crystal, space group, theory, "total ms (with SOC, excl. 4f) [μB per formula unit]"
K4 Np3 O12 Sm1, P-1, r2SCAN+U, 1.85
Tb5 Tl3, I4/mcm, r²SCAN, 1.07
Tb12Os5C15, P-62m, r²SCAN, 0.88
Bi1 O12 Tm6, R-3, r²SCAN, 0.99
Ru3 Sm2 Sn5, I-43m, r²SCAN, 0.10
Er7 Ni2 Te2, Imm2, r²SCAN, 0.64